Calculated properties

When a neutral Al-on-Pb antisite (site 2 of 2) in NaAlPb2O6 (space group R3) (40-atom cell) is calculated with HSE06 (remark: doubtful), the calculated maximum bandgap in the neighbourhood of the Fermi energy is 0.894 eV.
When Pb4 S1 Se1 Te2 (space group P2/m, No. 10) is calculated with HSE06, the calculated maximum bandgap in the neighbourhood of the Fermi energy is 1.005 eV and the calculated highest occupied to lowest unoccupied eigenvalue gap is 1.005 eV.